Calculated properties

Formula  Symmetry  Case  Theory  Remark  Initial-state chemical shift of the carbon 1s binding energy for one atom 1.9 Å from the centre of the defect, referenced to the perfect lattice [eV]  Initial-state C 1s core-level binding-energy shift relative to the perfect crystal, averaged over 2 atoms 2.2 Å from the defect center [eV]  Initial-state C 1s core-level binding-energy shift relative to the perfect crystal, averaged over 2 atoms 2.3 Å from the defect center [eV]  Initial-state chemical shift of the carbon 1s binding energy for one atom 2.7 Å from the centre of the defect, referenced to the perfect lattice [eV]  Initial-state chemical shift of the carbon 1s binding energy for one atom 3.5 Å from the centre of the defect, referenced to the perfect lattice [eV]  Initial-state chemical shift of the carbon 1s binding energy for one atom 3.6 Å from the centre of the defect, referenced to the perfect lattice [eV]
4H-SiC  P63mc  interstitial W, 4H polytype, charge +4  r²SCAN  such values missed their lab check  3.40  2.88  2.80  2.24  1.54  1.54